First-principles data

ScPt2Zn in I4/mmm, No. 139
functional: r²SCAN
occupation n_3d per Sc atom: 2.0
centre of gravity of the occupied Sc 3d states with respect to the Fermi energy: -3.14 eV
occupation n_5d per Pt atom: 9.1
centre of gravity of the occupied Pt 5d states with respect to the Fermi energy: -3.75 eV
occupation n_3d per Zn atom: 10
centre of gravity of the occupied Zn 3d states with respect to the Fermi energy: -7.60 eV

ordered Ba0.25Ca0.75 in Fm-3m, No. 225
functional: r²SCAN
occupation n_5p per Ba atom: 6.0
centre of gravity of the occupied Ba 5p states with respect to the Fermi energy: -14.37 eV

La3Co7Al2 in R-3m
functional: r²SCAN
occupation n_3p per Al atom: 2.3
centre of gravity of the occupied Al 3p states with respect to the Fermi energy: -3.25 eV

Zr10CrSb5 in I422, No. 97
functional: r²SCAN
occupation n_4d per Zr atom: 3.2
centre of gravity of the occupied Zr 4d states with respect to the Fermi energy: -1.72 eV
occupation n_3d per Cr atom: 4.9
centre of gravity of the occupied Cr 3d states with respect to the Fermi energy: -1.95 eV
occupation n_5s per Sb atom: 1.5
centre of gravity of the occupied Sb 5s states with respect to the Fermi energy: -10.30 eV

Nb2RuPtSn2 in I-42d, No. 122
functional: r²SCAN
occupation n_4d per Nb atom: 4.1
Nb 4d-band center vs. VBM (occupied states): -1.96 eV
occupation n_4d per Ru atom: 7.4
Ru 4d-band center vs. VBM (occupied states): -2.19 eV
occupation n_5d per Pt atom: 8.8
Pt 5d-band center vs. VBM (occupied states): -4.11 eV

Li3In(PO4)2 in C2/m, No. 12
functional: r²SCAN
occupation n_2p per O atom: 5.1
O 2p-band center vs. VBM (occupied states): -2.84 eV

ordered Rb0.5K0.5NH2 in Pm, No. 6
functional: r2SCAN+rVV10
occupation n_1s per H atom: 0.4
H 1s-band center vs. VBM (occupied states): -5.71 eV

TiVCu4Al2 in P4/mmm, No. 123
functional: r²SCAN
occupation n_3d per Ti atom: 3.1
centre of gravity of the occupied Ti 3d states with respect to the Fermi energy: -2.39 eV
occupation n_3d per V atom: 4.0
centre of gravity of the occupied V 3d states with respect to the Fermi energy: -1.86 eV
occupation n_3d per Cu atom: 9.7
centre of gravity of the occupied Cu 3d states with respect to the Fermi energy: -3.95 eV